Simulation summary

Within DFT-PBEsol, VCo2Ni(0001) in R-3m (12.0 Å thick) (remark: doubtful) is found to have a work function of 5.2 eV.

Ni incorporated on the Al sublattice (Ni_Al) (14-fold site) in Ru2PtAl3 in Cmmm (1 in every 12 substituted) was studied in DFT-PBEsol, where its ΔE_sub equals 2.2 eV.